Compound & Space group & Functional & Remark & Hole conductivity effective mass (directional harmonic mean) [m₀] \\
\hline
B2GeSe4 & I422 & DFT-PBEsol & - & 0.359 \\
Br5CsIn4 & I4/m & DFT-PBEsol & - & 0.577 \\
BaHfN2 & I-42d & OFR2 & - & 0.821 \\
HfS4Te & C2/m & DFT (LDA) & - & 0.200 \\
AlVO4 & C2/m & WC & - & 3.018 \\
Br4Cs2I2Te & I4/mmm & DFT (r2SCAN) & - & 1.131 \\
H2HfSe & R-3m & vdW-DF3-opt1 & - & 0.537 \\
CdO6Sn2Sr & R3 & TASK & doubtful & 2.228 \\